KTaN2 (space group Fd-3m) | PET-OMAD-S (machine-learned potential) | volume 21.6 Å³/atom
Ge2Sn2Se3Te (space group Amm2) | DFT-HSE06 | mean electron mass 0.23 m_e
Ta3Zr2CN4 (space group P3m1, No. 156) | PET-OMat-S (machine-learned potential) | elastic constant C44 117.6 GPa | Poisson's ratio (Hill average) 0.254 | longitudinal speed of sound in a polycrystal 6.438 km/s | transverse speed of sound in a polycrystal 3.696 km/s | elastic Debye temperature 539.5 K
Bi2CN2O2 (space group P-3m1) | SevenNet-l3i5 (machine-learned potential) | elastic constant C11 113.2 GPa | elastic constant C12 58.89 GPa | elastic constant C13 81.46 GPa | elastic constant C33 165.3 GPa | elastic constant C44 -11.68 GPa
Ga2Al3B3P8 (space group P-6m2, No. 187) | r2SCAN+D3(BJ) | reflectance at 589 nm 33.03 % | refractive index at 589 nm 2.692 | extinction coefficient at 589 nm 1.565 | refractive index at 193 nm 1.714 | extinction coefficient at 193 nm 2.892
Sc6SnGeS4 (space group C2/m), -1% uniaxial strain along [010] | DFT-HSE06 | theoretical band gap 0.00 eV
Lu2Mo2C3 (space group C2/m, No. 12) | DFT-PBEsol | density of states within about 0.2 eV of the Fermi level 0.297 states/eV per atom
WSBr4 (space group P-1, No. 2), on the lattice of WSCl4 | HSE06+D3(BJ) | theoretical smallest direct gap 2.077 eV | hole mass (harmonic mean over directions) 1.138 m_e | median energy of the optical transitions 4.503 eV